[r2SCAN] As1 Ca1 Na1 O4 [I-4]: theoretical density = 2.743 g/cm³, mean nearest-neighbour distance = 1.868 Å, a-axis length = 5.562 Å, lattice constant c = 7.907 Å, average distance from the Ca site to its 4 nearest neighbors = 2.262 Å
[r2SCAN] Bi1 Ga1 In3 P3 [Pmm2]: theoretical density = 5.537 g/cm³, mean nearest-neighbour distance = 2.528 Å, a-axis length = 4.217 Å, b-axis lattice constant = 8.523 Å, lattice constant c = 5.976 Å, average distance from the Bi site to its 4 nearest neighbors = 2.826 Å
[r2SCAN] Mg5 S3 Se2 [I-4m2]: theoretical density = 2.592 g/cm³, mean nearest-neighbour distance = 2.492 Å, a-axis length = 4.090 Å, lattice constant c = 28.78 Å, average distance from the Mg site to its 4 nearest neighbors = 2.501 Å
[r2SCAN] MgHfRuCu [F-43m]: theoretical density = 9.633 g/cm³, mean nearest-neighbour distance = 2.740 Å, a-axis length = 6.327 Å, average distance from the Cu site to its 8 nearest neighbors = 2.740 Å
[HSE06] Ba1 F6 Nb1 Ta1 [P312]: theoretical density = 6.439 g/cm³, mean nearest-neighbour distance = 2.223 Å, a-axis length = 4.761 Å, lattice constant c = 6.900 Å, average distance from Ta to its 6 nearest neighbors = 2.177 Å, average distance from Nb to its 6 nearest neighbors = 2.212 Å
[r2SCAN] Ag1 Ga1 Ir1 Ti1 [F-43m]: theoretical density = 11.37 g/cm³, mean nearest-neighbour distance = 2.706 Å, a-axis length = 6.249 Å, average distance from the Ag site to its 8 nearest neighbors = 2.706 Å
[r2SCAN+D3(BJ)] Pt1 S4 Se2 Zr2 [P3m1]: theoretical density = 5.498 g/cm³, mean nearest-neighbour distance = 2.535 Å, a-axis length = 3.669 Å, lattice constant c = 17.20 Å, average distance from the Zr site to its 6 nearest neighbors = 2.589 Å
[r2SCAN] Al1 Cu1 Y2 [Fm-3m]: theoretical density = 4.915 g/cm³, mean nearest-neighbour distance = 3.088 Å, a-axis length = 7.131 Å, average distance from the Al site to its 8 nearest neighbors = 3.088 Å